Calculated properties

1. IrAl (space group Pm-3m), free-standing 1.84 nm diameter [110] nanowire, 84 atoms per unit cell, composition Al42Ir42, T = 300 K, transport along the wire axis: PBEsol on rescaled r²SCAN geometries (remark: not checked against measurements) conductivity normalised by its bulk value at the same constant τ 0.492